Simulation summary

Crystal  Case  Theory  Remark  Core-level Zr 3d5/2 binding-energy shift (relative to the substrate's own line) [eV]
bare monoclinic ZrO2(-111)  surface Zr atom (bonded to 5 O, and to F of the adsorbate; 0.7 Å below the adsorbate-free surface's top heavy atom) beside the adsorbed product of the step WF5* → WF4* + F* (earlier: WF6 dissociates at its bond to F), coverage 0.75 per nm²  HSE06 ΔSCF on r2SCAN+rVV10 geometries  its lab check passed, but had no case like this; the product may have lower forms; less sure for a transition metal in a compound  0.01